TiPdPt14 (P4/mmm) by r2SCAN → density of states at the Fermi energy 1.30 per eV per atom
ScZrFeCo (F-43m) by r2SCAN → density of states at the Fermi energy 0.33 per eV per atom
Y4CO2N (I4/mmm) by r2SCAN → density of states at the Fermi energy 0.17 per eV per atom
Ag3Bi3MnSe8 (R-3m) by r2SCAN+rVV10 → density of states at the Fermi energy 0.35 per eV per atom
Zr4Ru3Cu (Pmmm) by r2SCAN → density of states at the Fermi energy 0.49 per eV per atom
ScAuGa2 (P4/mmm) by r2SCAN → density of states at the Fermi energy 0.37 per eV per atom
Hf3ZrV8 (P3m1) by r2SCAN → density of states at the Fermi energy 1.30 per eV per atom
La3IrZn3 (C2/m) by r2SCAN → density of states at the Fermi energy 0.82 per eV per atom